First-principles data

wurtzite GaN with La on 16.7% of the cation sites ((0001) film at 0% biaxial strain, one quasi-random Ga40La8N48 cell, single domain) was studied in r2SCAN+rVV10 (remark: this method missed its lab check), where its piezoelectric constant d33,f of a clamped film (along its normal) equals 3.17 pm/V.
Pca2_1 ZrO2:(Gd,Ti) with 6.25% Gd and 3.12% Ti on the cation sublattice and 1.56% charge-compensating V_O on the O sublattice (stress-free, one quasi-random Zr29Gd2TiO63 cell, single domain, axis 1 the long one and 3 along the polarization as counted from fluorite) was studied in r2SCAN+rVV10 (remark: not checked against measurements), where its piezoelectric constant d33,f of a clamped film (along c) equals -3.91 pm/V.
Within r²SCAN, wurtzite GaN with Y on 16.7% of the cation sites ((0001) film at +3% biaxial strain, one quasi-random Ga40Y8N48 cell, single domain) (remark: the same calculation in r2SCAN+rVV10 missed its lab check) is found to have a piezoelectric constant d33,f of a clamped film (along its normal) of 7.32 pm/V.
Pca2_1 ZrO2:(Al,Ti) with 12.5% Al and 6.25% Ti on the cation sublattice and 3.12% charge-compensating V_O on the O sublattice (stress-free, one quasi-random Zr26Al4Ti2O62 cell, single domain, axis 1 the long one and 3 along the polarization as counted from fluorite) was studied in GGA-PBEsol (remark: not checked against measurements), where its piezoelectric constant d33,f of a clamped film (along c) equals -6.39 pm/V.
wurtzite-structure GaN containing 16.7 at.% magnesium and 16.7 at.% zirconium relative to total cations ((0001) film at +2% biaxial strain, one quasi-random Ga32Mg8Zr8N48 cell, single domain) was studied in r2SCAN+rVV10 (remark: this method missed its lab check), where its piezoelectric constant d33,f of a clamped film (along its normal) equals 11.81 pm/V.
Gd-doped wurtzite GaN with Gd on 16.7% of cation sites ((0001) film at 0% biaxial strain, one quasi-random Ga40Gd8N48 cell, single domain) was studied in r²SCAN (remark: the same calculation in r2SCAN+rVV10 missed its lab check), where its piezoelectric constant d33,f of a clamped film (along its normal) equals 3.97 pm/V.
Within DFT-LDA, the polar Pca2₁ phase of Hf0.5Zr0.5O2 with 3.12 cat.% Ca and compensating vacancies on 1.56% of O sites ((111) film at +1% biaxial strain, one quasi-random Zr16Hf15CaO63 cell, single domain, axis 1 the long one and 3 along the polarization as counted from fluorite) (remark: not checked against measurements) is found to have a piezoelectric constant d33,f of a clamped film (along its normal) of -0.59 pm/V.
Within DFT-LDA, Sc-doped wurtzite AlN with Sc on 27.1% of cation sites ((0001) film at +1% biaxial strain, one quasi-random Al35Sc13N48 cell, single domain) (remark: not checked against measurements) is found to have a piezoelectric constant d33,f of a clamped film (along its normal) of 14.90 pm/V.
Sc-doped wurtzite AlN with Sc on 25% of cation sites ((0001) film at -3% biaxial strain, one quasi-random Al36Sc12N48 cell, single domain) was studied in r²SCAN (remark: not checked against measurements), where its piezoelectric constant d33,f of a clamped film (along its normal) equals 4.01 pm/V.
Within r²SCAN, O-deficient orthorhombic Pca2_1 Hf0.5Zr0.5O2 with uncompensated vacancies on 1.56% of the O sites ((111) film at 0% biaxial strain, one quasi-random Hf16Zr16O63 cell, single domain, axis 1 the long one and 3 along the polarization as counted from fluorite) (remark: not checked against measurements) is found to have a piezoelectric constant d33,f of a clamped film (along its normal) of -2.67 pm/V.
Pca2_1 HfO2:(Al,Ce) with 12.5% Al and 6.25% Ce on the cation sublattice and 3.12% charge-compensating V_O on the O sublattice (stress-free, one quasi-random Hf26Al4Ce2O62 cell, single domain, axis 1 the long one and 3 along the polarization as counted from fluorite) was studied in DFT-LDA (remark: not checked against measurements), where its piezoelectric constant d33,f of a clamped film (along c) equals -7.06 pm/V.
Within GGA-PBEsol, polar orthorhombic (Pca21) Hf0.5Zr0.5O2 with Y on 6.25% of the cation sites and Ta on 6.25% of the cation sites ((001) film at 0% biaxial strain, one quasi-random Hf14Zr14Y2Ta2O64 cell, single domain, axis 1 the long one and 3 along the polarization as counted from fluorite) (remark: not checked against measurements) is found to have a piezoelectric constant d33,f of a clamped film (along its normal) of -3.99 pm/V.